Calculated properties

formula; symmetry; system; method; remark; result
monoclinic hafnium oxide; -; F–S defect pair (F_i–S_O), charge 0, spin 1/2, on the O site with 3 Hf at a mean 2.08 Å, about C1 symmetry, nucleus: Hf with 6 O at 2.12 to 2.31 Å, 1 F at 2.24 Å and 1 S at 2.45 Å, 2.45 Å from the atom with the most spin; hybrid DFT (HSE06); "this charge is never the stable one; the isotropic part lacks core polarization"; "isotropic ¹⁷⁷Hf hyperfine coupling a 16.3 MHz; axial ¹⁷⁷Hf hyperfine coupling b (A∥ = a + 2b) 2.33 MHz"
reaction Al(CH3)3* → Al(CH3)2* + CH3* on Rh(111) precovered with 1.3 hfac per nm²; -; 1.57 nm² cell, hfac: hexafluoroacetylacetonate; RPBE//rev-vdW-DF2; the clean surface's cell may differ in width; energy of the transition state less that on the clean surface, both relative to the gas 0.15 eV
Zr(OH)3-NHZr(OH)3 + HF reaction in water (Zr–N cleavage, cluster model of an oxidized Zr nitride surface); -; 3 additional explicit waters, etchant concentration 1 mol/L, via initial coordination of the entering group to the metal; B3LYP-D4/C-PCM; "this method missed its lab check; the metal has fewer neighbors than in many solids, so may react far more easily than its film; the metal may hold too few waters; ωB97M-V's barriers on metals are below measured ones; forms with a further bridge, which can be much lower, were left out"; Gibbs energy rise at 25 °C (between the two points that set ωB97M-V's barrier) 52.8 kJ/mol
α-alumina; R-3c; H–Ca defect pair (H_i–Ca_Al), charge +1, spin 1/2, about C1 symmetry, nucleus: Al with 6 O at 1.79 to 2.03 Å, 2.01 Å from the atom with the most spin; hybrid DFT (HSE06); the isotropic part lacks core polarization; "principal ²⁷Al hyperfine value (smallest in size) -12.1 MHz; principal ²⁷Al hyperfine value (middle in size) -13.5 MHz; principal ²⁷Al hyperfine value (largest in size) -14.5 MHz"